Computed values

With r2SCAN, we obtain for TiRuPtZn (F-43m) a K0 of 221 GPa.